Computed values

formula  system  method  remark  result
amorphous In-Zn oxide (In:Zn = 1:2)  O atom (neighbours Zn at 1.98 Å (which has 5 O), Zn at 1.98 Å (4 O), In at 2.14 Å (5 O), In at 2.17 Å (5 O)), defect-free, quenched sample 3, rearranged to a lower form, 1 eV broadening, energy scale calibrated to ZnO's measured peak  LAK with a full core hole on r2SCAN geometries  not checked against measurements; a learned potential made the glass  O K-edge σ$_{abs}$ at peak 1 of 4 1.11 Mb; O K-edge XAS intensity at the top of peak 2 of 4 (as a cross section) 0.64 Mb; O K-edge XANES peak cross-section (peak 3 of 4) 0.71 Mb; cross section at the 4th of 4 maxima in the O K-edge XANES 0.52 Mb
amorphous oxide with a metal composition of In:Ga:Zn = 3:2:1  O atom (neighbours Ga at 1.88 Å (which has 4 O), In at 2.09 Å (6 O), In at 2.28 Å (5 O)), quenched, defect-free, sample ID 5, 1 eV broadening applied, energy calibrant: measured ZnO peak  LAK with a full core hole on r2SCAN geometries  not checked against measurements; a learned potential made the glass  O K-edge σ$_{abs}$ at peak 1 of 2 1.17 Mb; O K-edge XAS intensity at the top of peak 2 of 2 (as a cross section) 0.73 Mb
amorphous Ga-Zn oxide (Ga:Zn = 5:1)  O atom (of a hydroxyl; neighbours Ga at 1.85 Å (which has 4 O), Zn at 2.01 Å (5 O); H at 0.966 Å; 0.97 Å from the defect) at interstitial H (charge +1; as a hydroxyl; nearest metals Ga at 2.5 Å, Zn at 2.6 Å, Ga at 2.8 Å, Ga at 3.4 Å and Zn at 3.5 Å), 1 eV broadening, energy scale calibrated to ZnO's measured peak  r2SCAN with a full core hole  not checked against measurements; a learned potential made the glass; includes a lasting rearrangement of the glass  O K-edge σ$_{abs}$ at peak 1 of 4 1.20 Mb; O K-edge XAS intensity at the top of peak 2 of 4 (as a cross section) 1.17 Mb; O K-edge XANES peak cross-section (peak 3 of 4) 0.51 Mb; cross section at the 4th of 4 maxima in the O K-edge XANES 0.47 Mb
amorphous Ga-Zn-O with Ga:Zn = 1:2  mean spectrum of 8 random O atoms, quenched, defect-free, sample ID 1, 1 eV broadening applied, energy calibrant: measured ZnO peak  r2SCAN with half a core hole  not checked against measurements; a learned potential made the glass  absorption cross-section at the only O K-edge peak 1.06 Mb
amorphous In-Zn oxide (In:Zn = 2:1)  O atom (neighbours Zn at 1.89 Å (which has 4 O), In at 2.11 Å (6 O), In at 2.18 Å (6 O), In at 2.27 Å (6 O)), defect-free, quenched sample 7, 1 eV broadening, energy scale calibrated to ZnO's measured peak  r2SCAN with half a core hole  not checked against measurements; a learned potential made the glass  O K-edge σ$_{abs}$ at peak 1 of 3 0.80 Mb; O K-edge XAS intensity at the top of peak 2 of 3 (as a cross section) 1.32 Mb; O K-edge XANES peak cross-section (peak 3 of 3) 0.56 Mb
amorphous In-Zn-O with In:Zn = 1:5  O atom (neighbours Zn at 1.91 Å (which has 4 O), Zn at 1.96 Å (3 O), Zn at 2.03 Å (4 O), In at 2.16 Å (5 O); 2.51 Å from the defect) at an O vacancy (charge 0; the missing O was bonded to 1 In and 3 Zn; nearest metals Zn at 1.7 Å, Zn at 1.7 Å, Zn at 1.7 Å, In at 2.5 Å and In at 3.4 Å), broadening = 1 eV, energy calibrated to expt. ZnO peak  LAK with a full core hole on r2SCAN geometries  not checked against measurements; a learned potential made the glass  O K-edge σ$_{abs}$ at peak 1 of 2 0.91 Mb; O K-edge XAS intensity at the top of peak 2 of 2 (as a cross section) 0.99 Mb
amorphous oxide with a metal composition of In:Ga:Zn = 1:3:2  O atom (neighbours Ga at 1.80 Å (which has 5 O), Zn at 2.00 Å (5 O), In at 2.12 Å (5 O); 3.04 Å from the defect) at an O vacancy (charge +2; the missing O was bonded to 2 Ga and 1 Zn; nearest metals Ga at 1.9 Å, Zn at 2.1 Å, Ga at 2.6 Å, Ga at 3.2 Å and Zn at 3.3 Å), broadening = 1 eV, energy calibrated to expt. ZnO peak  LAK with a full core hole on r2SCAN geometries  not checked against measurements; a learned potential made the glass  O K-edge σ$_{abs}$ at peak 1 of 2 0.89 Mb; O K-edge XAS intensity at the top of peak 2 of 2 (as a cross section) 0.74 Mb
amorphous InGaZnO4  O atom (of a hydroxyl; neighbours In at 2.21 Å (which has 6 O), In at 2.22 Å (6 O), Ga at 2.23 Å (5 O); H at 0.965 Å; 0.96 Å from the defect) at interstitial H (charge +1; as a hydroxyl; nearest metals Ga at 2.6 Å, In at 2.7 Å, In at 2.7 Å, Ga at 3.0 Å and Zn at 3.4 Å), 1 eV broadening, energy scale calibrated to ZnO's measured peak  r2SCAN with a full core hole  not checked against measurements; a learned potential made the glass; includes a lasting rearrangement of the glass  O K-edge σ$_{abs}$ at peak 1 of 3 1.41 Mb; O K-edge XAS intensity at the top of peak 2 of 3 (as a cross section) 1.11 Mb; O K-edge XANES peak cross-section (peak 3 of 3) 0.55 Mb
amorphous oxide with a metal composition of In:Ga:Zn = 1:3:6  O atom (neighbours Zn at 1.93 Å (which has 4 O), Zn at 1.96 Å (4 O), Zn at 1.99 Å (4 O), Zn at 2.04 Å (4 O)), quenched, defect-free, sample ID 6, 1 eV broadening applied, energy calibrant: measured ZnO peak  LAK with a full core hole on r2SCAN geometries  not checked against measurements; a learned potential made the glass  O K-edge σ$_{abs}$ at peak 1 of 3 1.30 Mb; O K-edge XAS intensity at the top of peak 2 of 3 (as a cross section) 0.52 Mb; O K-edge XANES peak cross-section (peak 3 of 3) 0.48 Mb
amorphous In-Zn oxide (In:Zn = 1:3)  O atom (neighbours Zn at 1.91 Å (which has 4 O), Zn at 1.91 Å (4 O), In at 2.05 Å (6 O)), defect-free, quenched sample 6, 1 eV broadening, energy scale calibrated to ZnO's measured peak  r2SCAN with a full core hole  not checked against measurements; a learned potential made the glass  O K-edge σ$_{abs}$ at peak 1 of 2 0.64 Mb; O K-edge XAS intensity at the top of peak 2 of 2 (as a cross section) 0.87 Mb
amorphous In-Ga-O with In:Ga = 2:1  O atom (neighbours Ga at 1.90 Å (which has 5 O), Ga at 1.99 Å (4 O), In at 2.13 Å (6 O), In at 2.43 Å (6 O); 2.79 Å from the defect) at an O vacancy (charge +2; the missing O was bonded to 1 In and 2 Ga; nearest metals Ga at 2.3 Å, Ga at 2.4 Å, In at 2.4 Å, Ga at 3.1 Å and Ga at 3.1 Å), broadening = 1 eV, energy calibrated to expt. ZnO peak  LAK with a full core hole on r2SCAN geometries  not checked against measurements; a learned potential made the glass; the structure isn't a minimum in HSE06; includes a lasting rearrangement of the glass  O K-edge σ$_{abs}$ at peak 1 of 4 0.71 Mb; O K-edge XAS intensity at the top of peak 2 of 4 (as a cross section) 0.81 Mb; O K-edge XANES peak cross-section (peak 3 of 4) 0.83 Mb; cross section at the 4th of 4 maxima in the O K-edge XANES 0.41 Mb
amorphous Ga-Zn-O with Ga:Zn = 1:5  O atom (neighbours Zn at 1.94 Å (which has 4 O), Zn at 2.01 Å (4 O), Zn at 2.02 Å (4 O), Zn at 2.03 Å (4 O)), quenched, defect-free, sample ID 4, 1 eV broadening applied, energy calibrant: measured ZnO peak  r2SCAN with a full core hole  not checked against measurements; a learned potential made the glass  O K-edge σ$_{abs}$ at peak 1 of 3 1.12 Mb; O K-edge XAS intensity at the top of peak 2 of 3 (as a cross section) 0.60 Mb; O K-edge XANES peak cross-section (peak 3 of 3) 0.57 Mb
amorphous oxide with a metal composition of In:Ga:Zn = 3:1:2  O atom (neighbours In at 2.09 Å (which has 5 O), In at 2.10 Å (5 O), In at 2.15 Å (5 O)), quenched, defect-free, sample ID 6, 1 eV broadening applied, energy calibrant: measured ZnO peak  LAK with a full core hole on r2SCAN geometries  not checked against measurements; a learned potential made the glass  O K-edge σ$_{abs}$ at peak 1 of 5 1.18 Mb; O K-edge XAS intensity at the top of peak 2 of 5 (as a cross section) 0.66 Mb; O K-edge XANES peak cross-section (peak 3 of 5) 0.68 Mb; cross section at the 4th of 5 maxima in the O K-edge XANES 0.33 Mb; cross section at the 5th of 5 maxima in the O K-edge XANES 0.43 Mb
amorphous In-Ga-O with In:Ga = 1:5  O atom (neighbours Ga at 1.84 Å (which has 4 O), Ga at 1.93 Å (6 O), Ga at 1.93 Å (5 O); 3.26 Å from the defect) at an O vacancy (charge 0; the missing O was bonded to 1 In and 3 Ga; nearest metals Ga at 1.3 Å, In at 2.2 Å, Ga at 2.4 Å, Ga at 3.0 Å and In at 3.5 Å), broadening = 1 eV, energy calibrated to expt. ZnO peak  LAK with a full core hole on r2SCAN geometries  not checked against measurements; a learned potential made the glass  O K-edge σ$_{abs}$ at peak 1 of 3 0.95 Mb; O K-edge XAS intensity at the top of peak 2 of 3 (as a cross section) 1.10 Mb; O K-edge XANES peak cross-section (peak 3 of 3) 0.61 Mb
amorphous oxide with a metal composition of In:Ga:Zn = 3:1:1  O atom (neighbours Ga at 1.94 Å (which has 4 O), Zn at 2.06 Å (4 O), In at 2.20 Å (5 O), In at 2.40 Å (5 O); 2.63 Å from the defect) at an O vacancy (charge +2; the missing O was bonded to 3 In; nearest metals In at 2.2 Å, In at 2.5 Å, In at 3.1 Å, Ga at 3.5 Å and In at 3.5 Å), broadening = 1 eV, energy calibrated to expt. ZnO peak  r2SCAN with a full core hole  not checked against measurements; a learned potential made the glass  O K-edge σ$_{abs}$ at peak 1 of 2 1.03 Mb; O K-edge XAS intensity at the top of peak 2 of 2 (as a cross section) 0.67 Mb
amorphous In-Zn oxide (In:Zn = 5:1)  O atom (of a hydroxyl; neighbours Zn at 2.01 Å (which has 4 O), In at 2.17 Å (5 O); H at 0.968 Å; 0.97 Å from the defect) at interstitial H (charge +1; as a hydroxyl; nearest metals Zn at 2.4 Å, In at 2.7 Å, In at 2.8 Å, In at 3.0 Å and In at 3.5 Å), 1 eV broadening, energy scale calibrated to ZnO's measured peak  r2SCAN with a full core hole  not checked against measurements; a learned potential made the glass  O K-edge σ$_{abs}$ at peak 1 of 2 1.36 Mb; O K-edge XAS intensity at the top of peak 2 of 2 (as a cross section) 0.45 Mb